{"compound": "β-Si3N4(0001) with 6.0 × 10¹⁴ NH2/cm² and 6.0 × 10¹⁴ NH/cm²", "system": "etch step (*N)2(*NH)SiBr + HF(g) → (*N)2(*NH)SiF + HBr(g) (HF replacing Br), 1.50 nm² cell", "method": "RPBE//r²SCAN+rVV10", "remark": "not checked against measurements", "adsorption energy before reaction (negative if bound) [eV]": -0.47}
{"compound": "Si0.5Ge0.5(100) with Si–Ge dimers carrying OH on Si and H on Ge, on alternate sides of the row", "system": "etch step (*GeH)(*Si)2Si(OH) + H2O(g) → (*Si)2Si(OH)2 + *GeH2 (H2O breaking the Si-Ge dimer bond), at a site where one Si atom starts bonded to O at 1.66, Si at 2.35, Si at 2.37, Ge at 2.47 Å, 1.22 nm² cell", "method": "rev-vdW-DF2//r²SCAN+rVV10", "remark": "not checked against measurements; one random arrangement of the alloy", "adsorption energy before reaction (negative if bound) [eV]": -0.58, "reaction energy (from the separated reactants to the product) [eV]": -0.92}
{"compound": "Si(111) with a full layer of Br, one on each top Si atom", "system": "etch step (*Si)3SiBr + Cl(g) → Si-Cl-Si, with the radical bridging the two atoms whose bond has parted (Cl• breaking the Si-Si back bond), 1.15 nm² cell", "method": "HSE06-D3(BJ)//r²SCAN+rVV10", "remark": "not checked against measurements; the gas has taken charge in one state, which semilocal DFT tends to put too low; without the halogen atom's spin-orbit coupling", "adsorption energy before reaction (negative if bound) [eV]": -0.38}
{"compound": "otherwise H-passivated Ge(001)-2×1 surface", "system": "reaction In(CH3)3(g) → In(CH3)2* + CH3* (dissociative adsorption) at the two atoms of one dimer (bare Ge and bare Ge), 2.56 nm² cell", "method": "RPBE//r²SCAN+rVV10", "remark": "not checked against measurements", "adsorption energy before reaction (negative if bound) [eV]": 0.19, "reaction energy (from the separated reactants to the product) [eV]": -1.45}
{"compound": "α-cristobalite SiO2(101) with 4.9 single silanols per nm²", "system": "reaction O-SbCl2* + Se(SiMe3)2 → O-SbCl(Se(SiMe3))* + SiMe3Cl (ligand swap with a co-reactant; following O-H* + SbCl3 → O-SbCl2* + HCl; the grafted Sb is bonded to one O of the surface), 1.63 nm² cell", "method": "ωB97M-V//r²SCAN+rVV10", "remark": "not checked against measurements", "adsorption energy before reaction (negative if bound) [eV]": -1.07, "reaction energy (from the separated reactants to the separated products) [eV]": -0.68, "reaction energy (from the separated reactants to the adsorbed products, before desorption) [eV]": -0.87, "desorption energy of the gaseous product [eV]": 0.19}
{"compound": "hydroxylated β-Ga2O3(010), with 5.8 terminal OH and 5.8 bridging OH per nm²", "system": "reaction O-H* + SiH3(NiPr2) → O-SiH3* + HNiPr2 (first ligand exchange), 1.37 nm² cell", "method": "HSE06-D3(BJ)//r²SCAN+rVV10", "remark": "not checked against measurements", "adsorption energy before reaction (negative if bound) [eV]": -0.81, "reaction energy (from the separated reactants to the separated products, at the best site found) [eV]": -0.81}
{"compound": "bare amorphous Al2O3", "system": "ligand transfer O* + NbCl5 → O-NbCl4* + Cl*, which hands Cl to a top Al atom (originally bonded to 3 O), 1.11 nm² cell", "method": "r²SCAN+rVV10", "remark": "not checked against measurements; a ligand has nearly transferred in the adsorbed state; one patch of a glass that a learned potential made", "adsorption energy before reaction (negative if bound) [eV]": -2.79}
{"compound": "bare ZrN(100)", "system": "etch step *NH + HF(g) → F (on 1 Zr) + *NH-H (HF splitting its H-F bond; once the site has reacted with 1 HF), 1.36 nm² cell", "method": "RPBE//r²SCAN+rVV10", "remark": "not checked against measurements", "adsorption energy before reaction (negative if bound) [eV]": -0.77, "reaction energy (from the separated reactants to the product) [eV]": -1.88}